Computed values

| crystal | case | method | remark | reaction threshold energy from thermochemistry at 0 K [eV] |
|---|---|---|---|---|
| gas-phase dissociative electron attachment e⁻ + CuCp(PH3) → CuCp⁻ + PH3 | - | PBE0-D3(BJ)//ωB97X-D3(BJ) | not checked against measurements; a structure keeps a stray imaginary mode | 0.96 |
| the gas-phase dissociative electron attachment e⁻ + AsCl2Br → AsClBr⁻ + Cl | - | PBE0-D3(BJ)//ωB97X-D3(BJ) | not checked against measurements; a ground state's spin is unsure | 1.40 |
| electron-induced loss of a singly charged chlorine cation from gas-phase CrO₂Cl₂ leaving neutral CrO₂Cl and 2 free electrons | - | B2GP-PLYP-D3(BJ)//ωB97X-D3(BJ) | not checked against measurements; the double hybrid and the other functionals disagree; spin-contaminated | 19.17 |
| reaction SiFBr(g) + e⁻ → SiF⁺(g) + Br(g) + 2e⁻ | - | ωB97M-V//ωB97X-D3(BJ) | not checked against measurements | 11.09 |
| reaction CH₂FCHF(g) + e⁻ → C₂H₃F⁺(g) + F(g) + 2e⁻ | parent molecule: 1,2-difluoroethyl radical | r2SCAN-D4//ωB97X-D3(BJ) | not checked against measurements | 12.18 |
| the gas-phase dissociative electron attachment e⁻ + MoH(CO)2 → MoH(CO)⁻ + CO | - | CCSD(T)//ωB97X-D3(BJ) | not checked against measurements; some of this molecule's thresholds have a large triples correction; a ground state's spin is unsure | 0.63 |
| gas-phase negative ion formation via e⁻ + AlF₂Cl → AlFCl⁻ + F | - | CCSD(T)//ωB97X-D3(BJ) | not checked against measurements | 4.48 |
| the gas-phase dissociative ionization e⁻ + MoCpH(CO)3 → MoCpH(CO)2 + CO⁺ + 2 e⁻ | - | B2GP-PLYP-D3(BJ)//ωB97X-D3(BJ) | not checked against measurements; a ground state's spin is unsure | 16.37 |
| the gas-phase dissociative electron attachment e⁻ + GeFI2 → GeFI + I⁻ | - | B2GP-PLYP-D3(BJ)//ωB97X-D3(BJ) | not checked against measurements | -2.02 |
| gas-phase ion-pair formation e⁻ + GaMeBr2 → GaMeBr⁺ + Br⁻ + e⁻ | - | CCSD(T)//ωB97X-D3(BJ) | not checked against measurements | 7.41 |
| gas-phase dissociative ionization e⁻ + GeCl3(NHtBu) → GeCl2(NHtBu)⁺ + Cl + 2 e⁻ | - | PBE0-D3(BJ)//ωB97X-D3(BJ) | not checked against measurements | 11.09 |
| gas-phase DEA reaction CH₂=NH + e⁻ → H₂CN + H⁻ | parent molecule: methanimine | ωB97M-V//ωB97X-D3(BJ) | not checked against measurements | 2.93 |
| gas-phase ion-pair formation e⁻ + Si(NHtBu) → Si⁻ + NHtBu⁺ (rearranged) + e⁻ | - | CCSD(T)//ωB97X-D3(BJ) | not checked against measurements | 7.81 |
| gas-phase dissociative ionization e⁻ + SnHEt → SnH + C2H5⁺ + 2 e⁻ | - | B2GP-PLYP-D3(BJ)//ωB97X-D3(BJ) | not checked against measurements | 10.19 |
| gas-phase dissociative ionization e⁻ + SiF4(thf) → SiF4⁺ + THF + 2 e⁻ | thf: tetrahydrofuran | r2SCAN-D4//ωB97X-D3(BJ) | not checked against measurements | 14.99 |
| reaction MoO₂Cl(g) + e⁻ → MoOCl⁺(g) + O(g) + 2e⁻ | - | PBE0-D3(BJ)//ωB97X-D3(BJ) | not checked against measurements | 14.35 |
| gas-phase dissociative ionization e⁻ + tBuCHO → tBu⁺ + HCO + 2 e⁻ | parent molecule: 2,2-dimethylpropanal | ωB97M-V//ωB97X-D3(BJ) | - | 10.01 |
| gas-phase dissociative electron attachment e⁻ + RuCpH(CO)2 → RuCp(CO)2⁻ + H | - | B2GP-PLYP-D3(BJ)//ωB97X-D3(BJ) | not checked against measurements | 1.03 |
| gas-phase dissociative electron attachment e⁻ + Si(OH)2(OMe)2 → Si(OH)(OMe)2 + OH⁻ | - | PBE0-D3(BJ)//ωB97X-D3(BJ) | not checked against measurements | 4.06 |
| gas-phase dissociative ionization e⁻ + GeMe3(SiMe3) → GeMe3⁺ + SiMe3 + 2 e⁻ | - | ωB97M-V//ωB97X-D3(BJ) | not checked against measurements | 9.51 |
| electron-induced loss of a singly charged chlorine cation from gas-phase TaHCl₃ leaving neutral TaHCl₂ and 2 free electrons | - | B2GP-PLYP-D3(BJ)//ωB97X-D3(BJ) | not checked against measurements | 17.53 |
| gas-phase dissociative ionization e⁻ + Zr(NHMe)(OMe)3 → Zr(NHMe)(OMe)2 + OCH3⁺ (rearranged) + 2 e⁻ | - | r2SCAN-D4//ωB97X-D3(BJ) | not checked against measurements | 12.03 |
| the gas-phase dissociative electron attachment e⁻ + GaH2(PH3) → GaH(PH3) + H⁻ | - | ωB97M-V//ωB97X-D3(BJ) | not checked against measurements | 1.06 |
| the gas-phase dissociative electron attachment e⁻ + SiCl3(NEt2) → SiCl3 + NEt2⁻ | - | ωB97M-V//ωB97X-D3(BJ) | not checked against measurements | 3.56 |
| the gas-phase dissociative ionization e⁻ + Hf(OMe)2 → Hf(OMe) + OCH3⁺ (rearranged) + 2 e⁻ | - | ωB97M-V//ωB97X-D3(BJ) | not checked against measurements | 12.30 |
| electron-induced dipolar dissociation of gaseous ScI₂(OH) into ScI₂⁺ and OH⁻ | - | PBE0-D3(BJ)//ωB97X-D3(BJ) | not checked against measurements | 10.70 |
| electron-induced loss of a singly charged chlorine cation from gas-phase WSCl₃ leaving neutral WSCl₂ and 2 free electrons | - | PBE0-D3(BJ)//ωB97X-D3(BJ) | not checked against measurements; a ground state's spin is unsure | 16.80 |
| the gas-phase dissociative electron attachment e⁻ + tBu-dad → (CH3)2CNCHCHNC(CH3)3 + CH3⁻ | parent molecule: 1,4-di-tert-butyl-1,4-diazabutadiene | PBE0-D3(BJ)//ωB97X-D3(BJ) | not checked against measurements | 2.69 |
| gas-phase dissociative ionization e⁻ + ZnEt2(thf) → ZnEt(thf) + C2H5⁺ + 2 e⁻ | thf: tetrahydrofuran | r2SCAN-D4//ωB97X-D3(BJ) | not checked against measurements | 10.94 |
| gas-phase dissociative electron attachment e⁻ + Ni(OH)(Me-amd) → Ni(OH)⁻ + Me-amd | Me-amd: N,N'-dimethylacetamidinato | PBE0-D3(BJ)//ωB97X-D3(BJ) | not checked against measurements; a ground state's spin is unsure | 2.56 |
| gas-phase ion-pair production with cation rearrangement (e⁻ + NSi₂H₆ → SiH₃N⁺ + SiH₃⁻ + e⁻) | parent molecule: disilylaminyl radical | CCSD(T)//ωB97X-D3(BJ) | not checked against measurements | 9.68 |
| gas-phase dissociative electron attachment e⁻ + Ta(NtBu)(NEtMe)3 → Ta(NtBu)(NEtMe)2⁻ + NEtMe | - | r2SCAN-D4//ωB97X-D3(BJ) | not checked against measurements | 3.31 |